compound & system & method & remark & result \\
\hline
Mo(PhEt) adsorbed on Mo(110) precovered with 8.0 O per nm² & 1.12 nm² cell, PhEt: ethylbenzene & r2SCAN+rVV10//rev-vdW-DF2 & the same calculation in rev-vdW-DF2 missed its lab check on clean surfaces & formation energy (against Mo(s), CH4(g) and H2(g)) 7.84 eV \\
F on O's site in amorphous InGaZnO4 (cooled at 270 K/ps) & at an O site originally bonded to Ga at 1.83 Å, Zn at 2.02 Å, In at 2.14 Å, In at 2.21 Å, Fermi level at the conduction band minimum, against ½F2 and ½O2 & HSE06 (relaxed in HSE06) & a learned potential made the glass; not checked against measurements; one site in one model & formation energy (charge +1) -0.11 eV \\